transformation of surface-bound Mo(NH3)Br4 into surface-bound Mo(HBr)(NH2)Br3 on the Mo/N-terminated (001) facet of β-phase Mo2N
functional: r2SCAN+rVV10//rev-vdW-DF2
remark: the same calculation in rev-vdW-DF2 missed its lab check; may include the slab's own magnetism
activation barrier from the adsorbed reactant: 1.59 eV

amorphous In-Ga-Zn oxide (In:Ga:Zn = 2:1:2), O atom (bonded to 1 In and 2 Zn; 2.55 Å from the defect) at interstitial H (charge +1; as a hydroxyl; nearest metals Zn at 2.4 Å, Zn at 2.5 Å, In at 2.8 Å, Ga at 3.0 Å and In at 3.1 Å)
functional: HSE06 on r2SCAN geometries
remark: such values missed their lab check; a learned potential made the glass; the sign means little, as η is near 1
quadrupole coupling C_Q of ¹⁷O: 3.41 MHz

zinc-blende InP, P vacancy, charge -1, atom: In with 3 P at 2.59 to 2.74 Å and 1 In at 3.04 Å, 2.2 Å from the defect
functional: PBEsol ΔSCF on r2SCAN geometries
remark: such values missed their lab check, which had only other elements; one k-point can split like atoms by about 0.3 eV
core-level In 3d binding-energy shift (relative to the perfect crystal): -0.46 eV

gas-phase reaction Si2Cl6 → SiCl2SiCl3 + Cl
functional: RPBE//PBE0-D3(BJ)
remark: not checked against measurements
reaction enthalpy at 298 K: 399.0 kJ/mol

(101) surface of α-cristobalite SiO2 with a single-silanol density of 4.9 nm⁻², S atom (in Cl2HHfS; bonded to H and Hf; accepting an H bond from O) of the adsorbed product of the step O-HfCl3* + H2S → O-HfCl2(SH)* + HCl (earlier: HfCl4 binds at O-H and loses Cl as HCl), surface concentration Γ = 0.61 nm⁻²
functional: r2SCAN+rVV10
remark: the product may have lower forms
bond length S-H: 1.34 Å
bond length S-Hf: 2.48 Å
hydrogen-bond length from H to its acceptor (accepted from O): 2.23 Å
height above the adsorbate-free surface's top heavy atom: 1.8 Å

Si–O bond cleavage in Si(OH)F2-OSiH3 (SiO2 cluster model) by HF with HCl in aqueous solution, explicit solvation by 3 extra waters, 1 molar etchant in preassociated form, associative channel
functional: B3LYP-D4/C-PCM
remark: this method missed its lab check
Gibbs energy rise at 25 °C (between the two points that set ωB97M-V's barrier): 48.6 kJ/mol

rutile TiO2 with 1 Ge for Ti in 8 formula units, (101) film clamped to the lattice of MoO2, space group P1, the ideal rutile cell's axes
functional: PBEsol on r2SCAN+rVV10 geometries
remark: this method missed its lab check
optical permittivity along a: 5.90
optical permittivity along b: 6.18
optical permittivity along c: 7.86

Zn_5 cluster on the bare TiN(111) surface with Ti as the outermost layer, most stable structure located, not reacted with the substrate
functional: RPBE
remark: the same calculation in r2SCAN+rVV10 missed its lab check; a larger cell may hold a lower, longer shape; the slab's magnetism may be an artefact
binding energy per atom against isolated adatoms (positive if bound): 0.11 eV
energy per atom relative to the bulk metal: -0.58 eV
binding energy per atom against free atoms (positive if bound): 1.32 eV
energy to split into adsorbed clusters of 3 and 2 atoms: 0.25 eV

amorphous HfO2 surface bearing 6.7 OH groups per nm², H2O adsorbed on a full inhibitor layer of CF3COOH (bound by CF3COOH + OH* → C2O2F3* + H2O; 4.2 per nm²), slab cell with a surface area of 1.19 nm²
functional: ωB97M-V//r2SCAN+rVV10
remark: r2SCAN+rVV10 missed its lab check on layers' densities and losses; one patch of a glass that a learned potential made
molecular adsorption energy (negative if bound): -1.29 eV

the aqueous cleavage of the Si-O bond of Si(OH)2-O in the ring Si(OH)2O(Si(OH)2O)2 (a cluster model of strained SiO2) by HF with H3O⁺, 3 further explicit waters, etchant at 1 mol/L, its parts already together, associative path
functional: ωB97M-V/C-PCM//B3LYP-D4
remark: this method missed its lab check; in ωB97M-V/SMD it lies below a neighboring minimum, so is no barrier from that side
Gibbs energy of the second transition state relative to the separated reactants (H transfer, 25 °C): 39.8 kJ/mol

amorphous gallium zinc oxide (1:1 Ga:Zn) with one O replaced by F, O site, d(O–Ga) = 1.84, 1.89 Å and d(O–Zn) = 1.91 Å in the pristine structure, EF = E_CBM, chemical potentials from ½F2 and ½O2
functional: DFT (r2SCAN)
remark: a learned potential made the glass; not checked against measurements; one site in one model; includes a lasting rearrangement of the glass
formation energy (charge +1): -0.26 eV
formation energy (charge -1): 0.38 eV

the gas-phase ion-pair formation e⁻ + SeMe(SMe) → SeMe⁺ + SMe⁻ + e⁻
functional: r2SCAN-D4//ωB97X-D3(BJ)
remark: not checked against measurements
thermochemical threshold energy at 0 K: 9.45 eV

gas-phase dissociative ionization e⁻ + SbH2(OEt) → SbH2⁺ + OEt + 2 e⁻
functional: B2GP-PLYP-D3(BJ)//ωB97X-D3(BJ)
remark: not checked against measurements; a structure keeps a stray imaginary mode
thermochemical threshold energy at 0 K: 11.37 eV

gas-phase reaction Ir(cod)Cp → IrCp + cod, cod: 1,5-cyclooctadiene
functional: rev-vdW-DF2//PBE0-D3(BJ)
remark: not checked against measurements
reaction enthalpy at 298 K: 496.0 kJ/mol

the transition state in the aqueous cleavage of the Si-O bond of Si(CH3)3-OSi(OH)3 (a cluster model of a silylated oxide or low-k film) by HF with H3O⁺, 3 further explicit waters, etchant at 1 mol/L, its parts already together, direct path with no adduct; at this point: Si-F forms, Si-O breaks and 3 H transfers
functional: B3LYP-D4/C-PCM
Si-O distance (bond to the leaving group): 1.930 Å
magnitude of the imaginary frequency: 271 cm-1
Si-F distance (forming bond): 2.177 Å
angle between the forming bond and the bond to the leaving group: 174 degrees

reaction CH3CH2CH2(a) → CH3CHCH2(a) + H(a) on IrSi(011), Si termination, b < a < c axis convention
functional: harmonic transition-state theory on r2SCAN+rVV10//rev-vdW-DF2
remark: the same calculation in rev-vdW-DF2 missed its lab check on barriers
log10 of the forward rate constant in s⁻¹ (200 °C): 3.1
log10 of the forward rate constant in s⁻¹ (300 °C): 4.8
log10 of the forward rate constant in s⁻¹ (400 °C): 6.0
log10 of the backward rate constant in s⁻¹ (300 °C, per site at unit coverages): 6.6